First-principles data

r2SCAN meta-GGA gives HfTa8Nb2 [C2/m] a colour CIELAB (L*) of 71, a colour CIELAB (a*) of 12, a colour CIELAB (b*) of 0.00 and a colour CIELAB (C*) of 12.
r2SCAN meta-GGA gives Pt1 Rh6 V2 [C2/m, no. 12] a colour CIELAB (L*) of 89, a colour CIELAB (a*) of 0.00, a colour CIELAB (b*) of 0.00 and a colour CIELAB (C*) of 1.
r2SCAN meta-GGA predicts that Cu2 Mg6 Pd1 [Immm, no. 71] has a colour CIELAB (L*) of 92, a colour CIELAB (a*) of 0.00, a colour CIELAB (b*) of 3 and a colour CIELAB (C*) of 3.
r2SCAN+rVV10 predicts that S1 Te1 Zr1 [Pm, no. 6] has a colour CIELAB (L*) of 67, a colour CIELAB (a*) of -2, a colour CIELAB (b*) of 3 and a colour CIELAB (C*) of 4.
r2SCAN meta-GGA gives Au1 La2 Pt1 Zn4 [Amm2, no. 38] a colour CIELAB (L*) of 79, a colour CIELAB (a*) of -3, a colour CIELAB (b*) of 3 and a colour CIELAB (C*) of 4.
r2SCAN meta-GGA predicts that VMo5Rh6 [Immm] has a colour CIELAB (L*) of 85, a colour CIELAB (a*) of 0.00, a colour CIELAB (b*) of -1 and a colour CIELAB (C*) of 1.
r2SCAN meta-GGA predicts that Ca3 Ga2 Ge1 Si1 [Imm2, no. 44] has a colour CIELAB (L*) of 72, a colour CIELAB (a*) of -1, a colour CIELAB (b*) of -3 and a colour CIELAB (C*) of 3.
r2SCAN meta-GGA gives Cu6 Sb2 Sr1 [P4/mmm, no. 123] a colour CIELAB (L*) of 76, a colour CIELAB (a*) of 0.00, a colour CIELAB (b*) of 10 and a colour CIELAB (C*) of 10.
r2SCAN meta-GGA gives Ni1 Sc3 Zn8 [R3m, no. 160] a colour CIELAB (L*) of 80, a colour CIELAB (a*) of 5, a colour CIELAB (b*) of 2 and a colour CIELAB (C*) of 6.
r2SCAN meta-GGA gives ScHf2Ir4Zn [R-3m] a colour CIELAB (L*) of 70, a colour CIELAB (a*) of 4, a colour CIELAB (b*) of 2 and a colour CIELAB (C*) of 5.
r2SCAN meta-GGA gives ZrNb2Mo [P4/mmm] a colour CIELAB (L*) of 82, a colour CIELAB (a*) of 3, a colour CIELAB (b*) of 1 and a colour CIELAB (C*) of 3.
r2SCAN meta-GGA predicts that B6 Ho2 Re1 [Pbam, no. 55] has a colour CIELAB (L*) of 70, a colour CIELAB (a*) of -1, a colour CIELAB (b*) of -1 and a colour CIELAB (C*) of 1.
r2SCAN meta-GGA predicts that Au6 Ge1 Mg1 [I4/mmm, no. 139] has a colour CIELAB (L*) of 83, a colour CIELAB (a*) of 4, a colour CIELAB (b*) of 2 and a colour CIELAB (C*) of 5.
r2SCAN meta-GGA predicts that Co6 Ge6 Zr1 [P6/mmm, no. 191] has a colour CIELAB (L*) of 74, a colour CIELAB (a*) of -1, a colour CIELAB (b*) of 0.00 and a colour CIELAB (C*) of 1.
r2SCAN meta-GGA gives Au8 Ge2 In1 [C2/m, no. 12] a colour CIELAB (L*) of 88, a colour CIELAB (a*) of 0.00, a colour CIELAB (b*) of 2 and a colour CIELAB (C*) of 2.
r2SCAN meta-GGA predicts that Ca1 Cu10 Ni2 [Fmmm, no. 69] has a colour CIELAB (L*) of 83, a colour CIELAB (a*) of 1, a colour CIELAB (b*) of 4 and a colour CIELAB (C*) of 4.
r2SCAN meta-GGA predicts that YNiGe2 [Cmcm] has a colour CIELAB (L*) of 75, a colour CIELAB (a*) of 1, a colour CIELAB (b*) of 0.00 and a colour CIELAB (C*) of 1.
r2SCAN meta-GGA predicts that Fe1 Ru5 V4 [P4/mmm, no. 123] has a colour CIELAB (L*) of 82, a colour CIELAB (a*) of 1, a colour CIELAB (b*) of -3 and a colour CIELAB (C*) of 3.
r2SCAN meta-GGA predicts that MgAuZn [I4mm] has a colour CIELAB (L*) of 83, a colour CIELAB (a*) of 0.00, a colour CIELAB (b*) of -2 and a colour CIELAB (C*) of 2.
r2SCAN meta-GGA predicts that NbIrGa [P-62m] has a colour CIELAB (L*) of 80, a colour CIELAB (a*) of -1, a colour CIELAB (b*) of 0.00 and a colour CIELAB (C*) of 1.
r2SCAN meta-GGA gives Ga2 Ir1 Ru1 [P4/mmm, no. 123] a colour CIELAB (L*) of 69, a colour CIELAB (a*) of -2, a colour CIELAB (b*) of -4 and a colour CIELAB (C*) of 5.
r2SCAN meta-GGA gives Ge1 Ti1 Zr1 [P$\bar{6}$2m, no. 189] a colour CIELAB (L*) of 75, a colour CIELAB (a*) of 7, a colour CIELAB (b*) of 8 and a colour CIELAB (C*) of 11.
r2SCAN meta-GGA gives Ca2Pd3Ge2 [C2/m] a colour CIELAB (L*) of 75, a colour CIELAB (a*) of 3, a colour CIELAB (b*) of 6 and a colour CIELAB (C*) of 7.
r2SCAN meta-GGA predicts that B2 Nb3 [P4/mbm, no. 127] has a colour CIELAB (L*) of 78, a colour CIELAB (a*) of 0.00, a colour CIELAB (b*) of 1 and a colour CIELAB (C*) of 1.